{"compound": "SrIr2Zn2", "space_group": "No. 139", "system": "193Ir Mössbauer spectrum", "method": "r2SCAN", "iridium quadrupole splitting Δ [mm/s]": 1.59, "main component V_zz of the EFG tensor at Ir [×10²¹ V/m²]": 10.3, "EFG asymmetry parameter η at the Ir site": 0.00}
{"compound": "MgAgAu2", "space_group": "I4/mmm", "system": "197Au Mössbauer spectrum", "method": "r2SCAN", "gold quadrupole splitting Δ [mm/s]": 0.68, "main component V_zz of the EFG tensor at Au [×10²¹ V/m²]": 6.36, "EFG asymmetry parameter η at the Au site": 0.00}
{"compound": "ordered AuGa1.5Al0.5", "space_group": "No. 115", "system": "197Au Mössbauer spectrum", "method": "r2SCAN", "gold quadrupole splitting Δ [mm/s]": -0.16, "main component V_zz of the EFG tensor at Au [×10²¹ V/m²]": -1.48, "EFG asymmetry parameter η at the Au site": 0.30}
{"compound": "K2AuCl4", "space_group": "No. 123", "system": "197Au Mössbauer spectrum", "method": "r²SCAN+rVV10", "gold quadrupole splitting Δ [mm/s]": 2.49, "main component V_zz of the EFG tensor at Au [×10²¹ V/m²]": 23.4, "EFG asymmetry parameter η at the Au site": 0.00}
{"compound": "LaRhIrAs2", "space_group": "No. 129", "system": "193Ir Mössbauer spectrum", "method": "r2SCAN", "iridium quadrupole splitting Δ [mm/s]": -0.74, "main component V_zz of the EFG tensor at Ir [×10²¹ V/m²]": -4.81, "EFG asymmetry parameter η at the Ir site": 0.00}
{"compound": "AuSbTe2", "space_group": "No. 166", "system": "197Au Mössbauer spectrum", "method": "r²SCAN+rVV10", "gold quadrupole splitting Δ [mm/s]": 0.22, "main component V_zz of the EFG tensor at Au [×10²¹ V/m²]": 2.10, "EFG asymmetry parameter η at the Au site": 0.00}
{"compound": "Ag3Au4In", "space_group": "I4/mmm", "system": "197Au Mössbauer spectrum", "method": "r2SCAN", "gold quadrupole splitting Δ [mm/s]": 0.62, "main component V_zz of the EFG tensor at Au [×10²¹ V/m²]": 5.08, "EFG asymmetry parameter η at the Au site": 0.98}
{"compound": "La4IrSi3", "space_group": "No. 25", "system": "193Ir Mössbauer spectrum", "method": "r2SCAN", "iridium quadrupole splitting Δ [mm/s]": 3.19, "main component V_zz of the EFG tensor at Ir [×10²¹ V/m²]": 20.7, "EFG asymmetry parameter η at the Ir site": 0.04}